Calculated properties

With r2SCAN+rVV10, we obtain for w-Al0.67Sc0.33N with 6.25% Si and 2.08% compensating vacancies on the cation sublattice (no applied stress, one SQS realization with cell contents Al28Sc16Si3N48) a mean BEC of Al perpendicular to c of 2.64 e, a mean BEC of Al along c of 2.76 e, a mean BEC of Sc perpendicular to c of 3.04 e, a mean BEC of Sc along c of 3.26 e, a mean BEC of Si perpendicular to c of 3.22 e and a mean BEC of Si along c of 3.40 e.